Calculated properties

- fluorinated rutile SnO2(110), with 4.7 terminal F and 4.7 bridging F per nm², after adsorbing 4.7 HF per nm², 1.29 nm² cell: r²SCAN+rVV10 (remark: a rebuilt layer, which a real surface needn't reach; from a provisional projection; sensitive to the slab's thickness) back-bond strength as mean ICOHP before modification, O–Sn bonds that stay intact at surface O bonding to 1 added H -4.96 eV, post-modification mean ICOHP of surviving back bonds to Sn at surface O bonded to 1 added H -4.58 eV